First-principles data

At the r2SCAN level, H interstitial in amorphous In-Ga-Zn-O (In:Ga:Zn = 3:1:1) (structure 7, 168 atoms per cell, E$_F$ = E$_C$, μ = ½E(H$_2$)) (remark: a learned potential made the glass; the activation energy is too high, to judge by measurements) shows a formation energy of the most stable site plus percolation barrier for migration, charge +1 of -0.39 eV.